WC predicts that V8Ir (I4/mmm) has an electronic density of states near the Fermi level (within about 0.2 eV) of 1.115 states/eV per atom. HSE06 hybrid DFT predicts that Mg$_2$Sc (No. 227) has an electronic density of states near the Fermi level (within about 0.2 eV) of 0.816 states/eV per atom. r2SCAN-L gives VPdGa2 (P4/mmm) (on the lattice of VNiGa2) an electronic density of states near the Fermi level (within about 0.2 eV) of 0.515 states/eV per atom and a mean magnitude of the group velocity on the Fermi surface of 3.848 10⁵ m/s. GGA-PBEsol predicts that CsNa$_2$Au$_3$ (No. 123) has an electronic density of states near the Fermi level (within about 0.2 eV) of 0.253 states/eV per atom.